Calculated properties

HfO4Sn (Pmn21), under uniaxial strain of +1% in the [001] direction
functional: r2SCAN meta-GGA
E_strained − E_unstrained: 0.471 meV atom⁻¹
σ (uniaxial, tension positive): 1.357 GPa

HgPbTe2 (P4/mmm)
functional: HSE06 hybrid DFT
D(E) averaged from about 0.2 eV below to about 0.2 eV above EF: 0.354 states/eV per atom

BFe3 (Pnma), under uniaxial strain of +1.5% in the [001] direction, other dimensions fixed
functional: HSE06 hybrid DFT
remark: doubtful
E_strained − E_unstrained: 1.863 meV atom⁻¹
σ (uniaxial, tension positive): 2.672 GPa

NiCuIn2 (P-6m2)
functional: PET-OMat-S (machine-learned potential)
min. optical phonon freq. at Γ (imag. as negative): 84.43 1/cm

AuCs2H5 (I4mm), (001) plane strained biaxially by -3%
functional: r2SCAN meta-GGA
average volume per atom: 22.5 A^3/atom

Ni2Si2TiZr (P-4m2)
functional: HSE06 hybrid DFT
compression modulus: 167 GPa

Pb2SnS3 (P-3m1)
functional: MACE-MPA-0 (machine-learned potential)
average volume per atom: 26.5 A^3/atom

AuCNO (Cmcm), at 8 GPa
functional: HSE06+D3
computed smallest direct gap: 1.743 eV